Calculated properties

Q: What does PBE+D3 give for GeSiO₄ (space group P2₁) (-1.2% biaxial strain parallel to (100))?
A: The calculated band gap Eg is 4.03 eV.

Q: What does HSE06@PBE give for CsH₂AsO₄ (space group P2₁/m) (uniaxially strained by +1% along [100], zero transverse strain)?
A: The calculated band gap Eg is 5.66 eV.

Q: What does DFT (PBE) give for Pb2P2S7 (space group C2) (+1% uniaxial strain along [001])?
A: The calculated band gap Eg is 1.68 eV.

Task: estimate the LDA (VWN) result for RuPtIr2Si8 (space group P2/m) (at 2.5 GPa).
Answer: calculated band gap Eg 0.00 eV

Task: estimate the GLLB-SC result for ScGa2AlO6 (space group R3) (+3.6% shear strain between [11-20] and [1-100]).
Answer: calculated band gap Eg 6.35 eV

Q: What does HSE06 hybrid DFT give for SnF₂ (space group P4₁2₁2) (-0.8% [100] uniaxial strain)?
A: The calculated band gap Eg is 4.28 eV.

Task: estimate the PW91 result for WSnO₅ (space group Pm) (under 16 GPa pressure).
Answer: calculated band gap Eg 0.43 eV

Task: estimate the HSE03 result for HfSiC2 (space group P3m1).
Answer: calculated band gap Eg 1.65 eV